First-principles data

compound; space group; case; method; remark; conduction-band effective mass [m_0]
PdSe6I2; P-1; -; LDA; -; 0.65
Ca4O3F2; C2/m; -; LDA; -; 0.52
LiFeSn2O6; R3, no. 146; -; r2SCAN; doubtful; 3.59
Ta2Cr2O11; R-3m, no. 166; 2D form, 1 monolayer; r²SCAN+D3(BJ); doubtful; 0.81